{"formula": "electron-impact ion-pair formation from gas-phase CoBr(CO)3 giving Co(CO)3⁺ and Br⁻", "xc": "CCSD(T)//ωB97X-D3(BJ)", "remark": "not checked against measurements; some of this molecule's thresholds have a large triples correction; a ground state's spin is unsure", "thermochemical threshold energy at 0 K [eV]": 7.01}
{"formula": "wurtzite GaN", "sg": "P63mc", "case": "Al on Ga's site next to Mg on Ga's site, charge -1, atom: Mg with 4 N at 2.03 to 2.04 Å, part of the defect", "xc": "r2SCAN meta-GGA", "Bader charge of Mg (ground state) [e]": 1.62}
{"formula": "thermal atomic layer deposition of W on W(110) from WCl5 and SiH(CH3)3, with WCl5 dosed first", "case": "doses: 10 Pa for 2 s then 100 Pa for 10 s, with 5 s purges", "xc": "a mean-field microkinetic model on RPBE//rev-vdW-DF2 (worse than guessing on published processes)", "remark": "this model missed its lab check; saturation is unsure, as dense layers rebuild the surface; no growth of W, with solid C favoured; that may be false, as this functional puts deposition too far uphill", "net W growth per cycle (100 °C) [atoms/nm²]": 0.00, "net W growth per cycle (200 °C) [atoms/nm²]": 0.00, "net W growth per cycle (300 °C) [atoms/nm²]": 0.00, "net W growth per cycle (400 °C) [atoms/nm²]": 0.00}
{"formula": "beta-Si3N4", "sg": "P63/m", "case": "(Ti_{Si}–C_{Si}) defect complex, charge +1, spin 1/2, about C1 symmetry, nucleus: C with 3 N at 1.36 to 1.39 Å, part of the defect, 2.6 Å from the atom with the most spin", "xc": "r2SCAN on HSE06 geometries", "net spin on the atom (in its Voronoi cell) [electrons]": 0.000}
{"formula": "pristine (-111) facet of m-ZrO2", "case": "C atom (in C12H10Co2O6; bonded to O, C and 2 Co) of reacted dicobalt hexacarbonyl tert-butylacetylene (rearranged), surface coverage 0.75 nm⁻²", "xc": "r2SCAN on r2SCAN+rVV10 geometries", "remark": "other products may be lower", "Bader charge of C (ground state) [e]": 0.71}
{"formula": "lone Cr ad-atom on Ag(111)", "xc": "r2SCAN+rVV10", "distance to the nearest Ag atom (at the easiest hop's saddle) [Å]": 2.66, "height above the clean surface's outermost atom (at the easiest hop's saddle) [Å]": 2.10, "Bader charge (at the easiest hop's saddle) [e]": 0.47, "magnitude of its Hirshfeld spin moment (at the easiest hop's saddle) [μB]": 4.81}
{"formula": "aluminum- and gadolinium-doped Pca2_1 Hf0.5Zr0.5O2 with the two dopants on 3.12% and 3.12% of the cation sites respectively and 1.56% of the O sites vacant for charge compensation", "case": "stress-free, one Hf15Zr15AlGdO63 SQS, monodomain, 1 = long axis, 3 = polarization direction with fluorite as the nonpolar reference", "xc": "r2SCAN+rVV10", "remark": "not checked against measurements", "piezoelectric constant e33 [C/m²]": -1.52, "piezoelectric constant e31 [C/m²]": -1.61, "piezoelectric constant e32 [C/m²]": -1.58, "piezoelectric constant e15 [C/m²]": -0.18, "piezoelectric constant e24 [C/m²]": 0.77}
{"formula": "bare Nb(110) surface", "case": "ordered monolayer of the carboxylic acid C9H18O2 (R-COOH → RCOO* + ½ H2, R = octyl)", "xc": "r2SCAN+rVV10 on rev-vdW-DF2 geometries", "remark": "this kind of calculation missed its lab check; at one density or more, a carboxylate has bent over, and binds through its carbon too", "packing density with the lowest energy per molecule (out of 3.72, 4.34 and 5.21) [molecules/nm²]": 3.72}
{"formula": "the reaction Cu(P(CH3)3)(acac)* → Cu(P(CH3)3)* + acac* on Al-terminated θ-CuAl2(001) precovered with 10.9 Al per nm²", "case": "1.83 nm² cell, acac: acetylacetonate", "xc": "harmonic transition-state theory on r2SCAN+rVV10//rev-vdW-DF2", "remark": "the same calculation in rev-vdW-DF2 missed its lab check on clean surfaces' barriers; the surface itself rearranges; an adsorbed state may be short-lived; it may split as it lands; the saddle has no imaginary mode on a rigid slab; an earlier saddle may be higher", "log10 of the forward rate constant in s⁻¹ (200 °C)": 12.3, "log10 of the forward rate constant in s⁻¹ (300 °C)": 12.3, "log10 of the forward rate constant in s⁻¹ (400 °C)": 12.3}
{"formula": "the transition state of the gas-phase protolysis SiH2I2 + (CH3)3CNH2 → SiH2INHC(CH3)3 + HI", "case": "singlet path", "xc": "ωB97X-D3(BJ)", "H-I distance (forming bond) [Å]": 1.77, "H-I Mayer bond order (forming bond)": 0.77}
{"formula": "Br-substituted H/4H-SiC(0001) (one H atop each outermost Si, 6.1 H per nm² replaced)", "case": "removal of one surface atom as SiBr(g), surface area of 0.98 nm² per cell", "xc": "rev-vdW-DF2//r2SCAN+rVV10", "remark": "not checked against measurements; an upper bound; on the hexagonally stacked one of this polytype's two terraces", "removal energy (at the easiest site found, with any ligands taken from the surface) [eV]": 8.63}
{"formula": "monoclinic Ga2O3", "case": "(Li_{i}–Al_{Ga}) defect complex, charge +1, on the Ga site with 6 O at 1.94 to 2.07 Å, atom: Li with 4 O at 1.76 to 2.26 Å and 4 Ga at 2.31 to 2.60 Å, part of the defect", "xc": "PBEsol ΔSCF on r2SCAN geometries", "remark": "such values missed their lab check, which had only other elements", "core-level Li 1s binding-energy shift (relative to Li on Ga's site at charge -2) [eV]": 2.12}
{"formula": "clean rutile GeO2(110) surface after O → 2 Br exchange at 1.9 O sites per nm²", "case": "reaction O(surface) + Br2(g) → 2 Br(surface) + 1/2 O2(g), surface area of 1.07 nm² per cell", "xc": "HSE06//r2SCAN+rVV10", "remark": "not checked against measurements; sensitive to the slab's thickness", "mean reaction energy (from zero up to this coverage) [eV]": 0.63}
{"formula": "an extra Ir atom in hydrogenated amorphous carbon (a-C:H) with 36% H", "case": "charge 0, mean over cells' lowest sites", "xc": "DD-PBE0 on r2SCAN geometries", "remark": "not checked against measurements; the glass is a bond-switching model; charge or spin leaves the guest in some cells", "solution energy (against a free Ir atom) [eV]": -4.46}
{"formula": "clean TiN(100)", "case": "surface N atom (bonded to 5 Ti, and to Al of the adsorbate; level with the adsorbate-free surface's top heavy atom) beside the adsorbed product of the step AlMe3 → AlMe2* + Me*, surface coverage 0.86 nm⁻²", "xc": "r2SCAN on r2SCAN+rVV10 geometries", "remark": "the program warned about the relaxation's electronic state; the product may have lower forms", "Bader charge of N (ground state) [e]": -2.02, "Bader charge of N (with the core hole, counting its charge) [e]": -1.63}
{"formula": "NbC", "sg": "Fm-3m", "case": "F bound to the Nb vacancy, F with 5 Nb and 7 C neighbors, host C shifted to off-lattice positions", "xc": "PBEsol on rescaled r2SCAN geometries", "remark": "not checked against measurements", "binding energy of interstitial F to the vacancy (positive if they attract, without zero-point energy) [eV]": 3.89, "binding energy of interstitial F to the vacancy (positive if they attract, with zero-point energy from r2SCAN) [eV]": 3.89}